La2FeSnO6 (R-3) was studied in r²SCAN+U, where its mean Bader charge on lanthanum atoms equals 2.14 e, its mean Bader charge on iron atoms equals 1.47 e, its mean Bader charge on tin atoms equals 2.52 e and its mean Bader charge on oxygen atoms equals -1.38 e.
Sc₂IrAuGa₄ (Amm2) was studied in r2SCAN, where its mean Bader charge on scandium atoms equals 1.60 e, its mean Bader charge on iridium atoms equals -1.74 e, its mean Bader charge on gold atoms equals -1.53 e and its mean Bader charge on gallium atoms equals 0.02 e.